Computed values

LuNi2B2C (space group #139), pressure: 2 GPa | PBE | volumetric strain: -1.023 %
PdAuAl4 (space group #166), pressure: 2.5 GPa | PBE | volumetric strain: -2.191 %